compound; symmetry; method; density of states within about 0.2 eV of the Fermi level [states/eV per atom]; mean Fermi velocity [10⁵ m/s]; energy relative to the C2/c structure [meV/atom]
hexagonal arsenic(II) sulfide (AsS); P63/mmc; r2SCAN+D3(BJ); 0.431; 9.574; 510.8